orthorhombic YAuAl [Pnma], gallium-on-gold substitution (GaAu), 1 in 8
functional: r2SCAN+SOC
remark: doubtful: it includes the strain energy of another functional's geometry
substitution energy E_sub: 0.75 eV

SrCu4Sn [F-43m], Fe substituting for Cu, 1 in 16
functional: GGA-PBEsol
substitution energy E_sub: 1.20 eV

monoclinic Ru6ZnSi5 [C2/m], arsenic-on-silicon substitution (AsSi) (site 1 of 3), 1 in 10
functional: r²SCAN
substitution energy E_sub: 1.52 eV

monoclinic Ti8C3N2 [C2/m], bismuth-on-titanium substitution (BiTi) (next to 3 C and 1 N), 1 in 16
functional: PET-OMat-S (machine-learned potential)
substitution energy E_sub: 5.52 eV

orthorhombic lanthanum vanadite, hydrogen-on-oxygen substitution (H(O)) (5-fold site), 1 in 24
functional: GGA-PBEsol
remark: not the ground state
substitution energy E_sub: 4.61 eV

trirutile Ta2VO6, manganese-on-vanadium substitution (Mn(V)), 1 in 4
functional: GGA-PBEsol
remark: not the ground state
substitution energy E_sub: 1.06 eV

tetragonal zirconia [P42/nmc], tellurium-on-zirconium substitution (TeZr), 1 in 8
functional: optB88-vdW
remark: doubtful: it includes the strain energy of another functional's geometry
substitution energy E_sub: 8.99 eV

Zr3AlC2 MAX phase, hafnium-on-zirconium substitution (HfZr) (3-fold site), 1 in 24
functional: HSE
substitution energy E_sub: 0.00 eV

rhombohedral Pt3B2 [R-3c], gallium-on-boron substitution (GaB), 1 in 16
functional: MS0
remark: doubtful: it includes the strain energy of another functional's geometry
substitution energy E_sub: 0.11 eV

monoclinic calcium metavanadate [C2/m], niobium-on-vanadium substitution (Nb(V)), 1 in 6
functional: HSE
remark: doubtful: it includes the strain energy of another functional's geometry
substitution energy E_sub: -1.00 eV

orthorhombic MnFeGa12 [Amm2], aluminum-on-gallium substitution (AlGa) (next to 1 Fe and 10 Ga), 1 in 24
functional: LDA
remark: doubtful: it includes the strain energy of another functional's geometry
substitution energy E_sub: -0.29 eV

orthorhombic calcium metagermanate perovskite, lead-on-germanium substitution (PbGe), 1 in 8
functional: GGA-PBEsol
substitution energy E_sub: 3.54 eV